r2SCAN gives PdPt2Ti5 in P-4m2 a field gradient Vzz (Pt) of 11.9 ×10²¹ V/m² and a field gradient's asymmetry (Pt) of 0.70.
r2SCAN with HSE06 band edges gives substitutional F on the O site in barium zinc niobate in P-3m1 (6i site at (0.17, 0.83, 0.68), under the growth conditions most favorable for the defect) (remark: further charges may be stable) a formation energy with Fermi level at valence band top (charge 0) of 1.05 eV.
r2SCAN with HSE06 band edges gives Cl on O's site in BaTiO3 in Amm2 (site 4e at 0.5 0.24 0.27, in the growth that favours it most) (remark: further charges may be stable; By its imaginary polar vibration the perfect crystal would distort at 0 K, and these numbers are for the undistorted form) a formation energy with Fermi level in mid gap of 0.65 eV.
r2SCAN+D4 gives hcp dysprosium in P63/mmc (remark: 4f moments left out) a spin moment of Dy of 0.34 μB. Measurements on it find an ordered moment of 9.5 μB (for Dy, same in ferromagnetic and helical states, neutron diffraction).
r2SCAN+U shifted to the HSE06 gap gives FeO24P6V5 in P1 a direct absorption at 589 nm of 8.5 per μm.
r2SCAN with HSE06 band edges predicts that substitutional N on the O site in ordered W0.5Mo0.5O3 in Amm2 (crystallographic site 4e, x/a = 0.5, y/b = 0.24, z/c = 0.34) has a unpaired electrons (charge -1) of 0.00.
r2SCAN predicts that the Mössbauer signal from 189Os nuclei in EuIrOsSi2 in I-4m2 has an isomer shift against a source of ¹⁸⁹Ir (Os) of 0.22 mm/s, a quadrupole coupling (Os) of 7.66 mm/s, a field gradient Vzz (Os) of 10.8 ×10²¹ V/m² and a field gradient's asymmetry (Os) of 0.00.
r2SCAN predicts that Au2Ga2HfSc in P-6m2 has an energy above hull of 22 meV/atom.
HSE06 predicts that F on Se's site in Sb2TeSe2 in R3m (site 3a at 0 0 0.83) has a transition level above valence band (+1/-1) of 0.50 eV and a transition level below conduction band (+1/-1) of 0.15 eV.
r2SCAN + spin-orbit coupling predicts that CuFe6Pd12 in R-3 has a magnetic anisotropy constant of -0.23 MJ/m³ and a magnetic anisotropy energy of -0.064 meV per magnetic atom.
G0W0@HSE06 gives tetragonal AuBr3Cs perovskite in I4/mmm (geometry optimized at the r²SCAN+rVV10 level) a calculated band gap of 1.09 eV. In the lab, AuBr3Cs (I4/mmm) shows a band gap of 1.6 eV.
r2SCAN+rVV10 predicts that BaCu in R-3m has a net moment of 0.00 μB/atom.
r2SCAN shifted to the HSE06 gap predicts that F2O2Rb3 in Immm has an onset of direct absorption at 10 per μm of 7.44 eV.
r2SCAN predicts that LaRh2P2 in P4/nmm has a permittivity at 633 nm (ε1) of -0.03.
r2SCAN gives the Mössbauer signal from 193Ir nuclei in IrLi4O6Rh in C2 a quadrupole splitting (Ir) of 4.35 mm/s, a field gradient Vzz (Ir) of 28.1 ×10²¹ V/m² and a field gradient's asymmetry (Ir) of 0.17.
r2SCAN+rVV10 predicts that BiPtSi in R-3m has a field gradient Vzz (Pt) of 6.66 ×10²¹ V/m² and a field gradient's asymmetry (Pt) of 0.00.
r2SCAN gives AsBO5Pb in P31 (temperature: 300 K) a lattice thermal conductivity (a) of 0.74 W/(m K), a lattice thermal conductivity (b) of 0.74 W/(m K) and a lattice thermal conductivity (c) of 2.5 W/(m K).
HSE06 + spin-orbit coupling gives electrons in 2H-CuAlO2 in P63/mmc a highest power factor over relaxation time (600 K) of 36 ×10¹⁰ W/(m K² s).
r2SCAN gives Au2RbTl2 in C2/m a quadrupole coupling size (Au) of 279 MHz and a highest NQR line (Au) of 140 MHz.
r2SCAN + spin-orbit coupling predicts that FeMgRh in P4/nmm has a magnetic anisotropy constant of 0.022 MJ/m³ and a magnetic anisotropy energy of 0.0062 meV per magnetic atom.
HSE06 + spin-orbit coupling gives the junction between In0.125Al0.375Ga0.5N and GaN, coherently strained to (10−10)-oriented GaN (remark: the electron barrier from the first layer into the second missed its lab check) an electron barrier from the first layer into the second of -0.019 eV.
r2SCAN predicts that NiPd3Au2 in Cmmm has a states at Fermi level with spin-orbit coupling of 0.57 per eV per atom.
r2SCAN + spin-orbit coupling predicts that Ga7Se10 in R32 (remark: The holes are so heavy that they may hop rather than move in bands, which the calculation assumes) has a undoped Seebeck coefficient (a, 900 K) of -941 μV/K and a undoped Seebeck coefficient (c, 900 K) of -654 μV/K.
r2SCAN+rVV10 shifted to the HSE06 gap predicts that LiAu2Br5 in P1 has a refractive index at 589 nm of 2.15.
r2SCAN + spin-orbit coupling gives Al7Fe5Zr in Imm2 a magnetic anisotropy constant of 0.44 MJ/m³, a magnetic anisotropy energy of 0.10 meV per magnetic atom, a magnetic anisotropy field of 1.7 T, a magnetic hardness parameter of 1.15 and a bound on the energy product of 84 kJ/m³.
r2SCAN gives Ca4FeGa3O10 in P21/c a slowest magnon speed of 0.17 km/s.
r2SCAN with HSE06 band edges predicts that Sn on Bi's site in Ba2BiSbO6 in R-3 has a classical barrier to nonradiative capture (hole capture at charge -1) of 0.38 eV.
r2SCAN gives MnPdSe4Ti in Cm a rms displacement at 298 K (Mn, a) of 0.107 Å, a rms displacement at 298 K (Mn, b) of 0.113 Å, a rms displacement at 298 K (Mn, c) of 0.113 Å, a rms displacement at 298 K (Pd, a) of 0.117 Å, a rms displacement at 298 K (Pd, b) of 0.113 Å and a rms displacement at 298 K (Pd, c) of 0.112 Å.
r2SCAN+rVV10 gives BiIn2MnS6 in P21/m a rms displacement along one axis at 0 K (Bi) of 0.038 Å, a rms displacement along one axis at 0 K (Mn) of 0.053 Å, a rms displacement along one axis at 0 K (In) of 0.041 Å and a rms displacement along one axis at 0 K (S) of 0.054 Å.
HSE06 gives Cl18Ta6Y in R-3 a calculated least direct gap of 0.71 eV.
r2SCAN predicts that CoHfIr in Imma has a field gradient Vzz (Ir) of -22.7 ×10²¹ V/m², a field gradient's asymmetry (Ir) of 0.11, a quadrupole coupling size (Ir) of 448 MHz and a highest NQR line (Ir) of 225 MHz.
r2SCAN gives Sr3Fe(CN)3 in P-3 a net moment of 0.10 μB/atom.